1. ordered Si0.5Ge0.5 (space group C2/c, no. 15), under 1 GPa: HSE06@PBE computed VBM–CBM gap 1.05 eV; vs experimental value: Si0.5Ge0.5 (alloy, amorphous): optical gap 1.45 eV (film, hydrogenated a-Si,Ge:H, about 50 at.% Ge, glow discharge, Tauc plot)